[PET-OMat-S (machine-learned potential)] GeCS4 (space group I-4), Sb substituting for Ge, 1 in 5: substitutional energy = 1.21 eV
[vdW-DF-C09] WMoSSe3 (space group P3m1), As substituting for Se (site 3 of 3), under -2% of biaxial strain in the (0001) plane, 1 in 12: substitutional energy = 1.59 eV
[PBE] tetragonal molybdenum digermanide, point defect Re_Mo, 1 of 9 replaced: substitutional energy = 0.73 eV
[PBE] RbLaAl2As2 (space group Pm), Pb substituting for As (3-fold site), 1 in 8: substitutional energy = 1.45 eV
[PBE] Pt2CuAl2 (space group P3m1, No. 156), point defect Ru_Pt (next to 5 Al, 3 Cu and 3 Pt), 1 of 12 replaced (remark: doubtful: it includes the strain energy of another functional's geometry): substitutional energy = 1.42 eV
[PBEsol] Zr2CN (space group R-3m, No. 166), point defect O_C, 1 of 7 replaced: substitutional energy = -3.78 eV
[r2SCAN+D4] BaAgBi (space group P6_3/mmc, No. 194), point defect Sr_Ba, 1 of 8 replaced: substitutional energy = 0.28 eV
[PBE] antifluorite diberyllium boride (space group Fm-3m, No. 225), point defect Si_Be, 1 of 32 replaced (remark: doubtful): substitutional energy = -0.94 eV
[PBEsol] SrTl (space group P4/mmm), K substituting for Sr, under +2.4% of biaxial strain in the (001) plane, 1 in 16: substitutional energy = 1.02 eV
[r2SCAN] δ′-Ti2N (space group I41/amd), P substituting for N, 1 in 10 (remark: doubtful: it includes the strain energy of another functional's geometry): substitutional energy = 3.69 eV
[MACE-MPA-0 (machine-learned potential)] MgCu4Sn (space group F-43m), Ti substituting for Mg, 1 in 4: substitutional energy = 0.42 eV
[LDA] Mg3Hg2ZnS6 (space group P3m1, No. 156), point defect Li_Hg (site 1 of 2), 1 of 6 replaced (remark: doubtful: it includes the strain energy of another functional's geometry): substitutional energy = -1.10 eV
[PBEsol] In2GaSb3 (space group Pm, No. 6), point defect Sn_Sb (site 2 of 6), 1 of 12 replaced (remark: doubtful): substitutional energy = 0.56 eV
[MACE-MPA-0 (machine-learned potential)] NbSnTe4 (space group P2/m, No. 10), point defect Pt_Sn, 1 of 4 replaced (remark: doubtful: it includes the strain energy of another functional's geometry): substitutional energy = -0.58 eV
[LDA] rock-salt AlAs (space group Fm-3m), Cd substituting for Al, 1 in 16 (remark: doubtful: it includes the strain energy of another functional's geometry): substitutional energy = 0.79 eV
[SevenNet-l3i5 (machine-learned potential)] CaAgCoAs2 (space group I-4m2), Ni substituting for Co, 1 in 6: substitutional energy = -0.56 eV
[PET-OMat-S (machine-learned potential)] Fe3Sn (space group Fm-3m, No. 225), point defect As_Sn, 1 of 8 replaced: substitutional energy = -0.65 eV
[PBE] Ga3AsSb2 (space group Pm, No. 6), point defect Ti_Ga (site 3 of 6), 1 of 12 replaced (remark: doubtful: it includes the strain energy of another functional's geometry): substitutional energy = 1.12 eV
[MACE-MPA-0 (machine-learned potential)] WSnSe4 (space group P-6m2), V substituting for Sn, 1 in 4 (remark: doubtful: it includes the strain energy of another functional's geometry): substitutional energy = -1.99 eV
[PBE] MnSiO4 (space group Cmmm, No. 65), point defect Fe_Mn, 1 of 6 replaced: substitutional energy = 1.65 eV
[PET-OMat-S (machine-learned potential)] Cd4Se3S (space group P-43m), As substituting for S, 1 in 4: substitutional energy = 1.75 eV
[r2SCAN+rVV10] WSeTe (space group P-6m2), Bi substituting for W (next to 6 Te), under -0.5% of biaxial strain in the (0001) plane, 1 in 8 (remark: doubtful: it includes the strain energy of another functional's geometry): substitutional energy = 2.87 eV
[PBE+D3(BJ)] CuSnO2 (space group P4mm, No. 99), point defect Li_Cu, 1 of 8 replaced: substitutional energy = -2.51 eV
[PBEsol] Zr3HfSe8, Cl substituting for Se (site 2 of 6) in a sheet, 1 in 24 (remark: doubtful): substitutional energy = -0.17 eV
[LAK] CoAg3Al6 (space group P3m1, No. 156), point defect Pb_Al (next to 1 Co), 1 of 18 replaced (remark: doubtful: it includes the strain energy of another functional's geometry): substitutional energy = 1.56 eV
[r2SCAN+D3(BJ)] Ga2SeS (space group R3m, No. 160), point defect Cl_S (site 1 of 2), 1 of 8 replaced: substitutional energy = 1.09 eV
[AM05] Ag4Br3Cl (space group Pm-3m, No. 221), point defect Li_Ag (next to 4 Br and 2 Cl), 1 of 16 replaced (remark: doubtful: it includes the strain energy of another functional's geometry): substitutional energy = -2.70 eV
[rVV10] Ga4Te3S (space group P1), Fe substituting for Ga (site 4 of 4), 1 in 16: substitutional energy = 1.92 eV
[PBE] CZTS (space group I-4, No. 82), point defect Nb_Sn, 1 of 4 replaced: substitutional energy = -0.65 eV
[PBE] cubic SrZrO3 (space group Pm-3m), Ta substituting for Zr, 1 in 8 (remark: doubtful): substitutional energy = 2.07 eV
[MACE-MPA-0 (machine-learned potential)] Na2Pt (space group Cmcm, No. 63), point defect Au_Pt, +1.5% biaxial strain in the (10-10) plane, 1/8 doping: substitutional energy = -1.14 eV
[PBEsol] NbMoAl10 (space group R-3), Sn substituting for Al (next to 9 Al and 3 Mo), 1 in 40 (remark: doubtful: it includes the strain energy of another functional's geometry): substitutional energy = 0.89 eV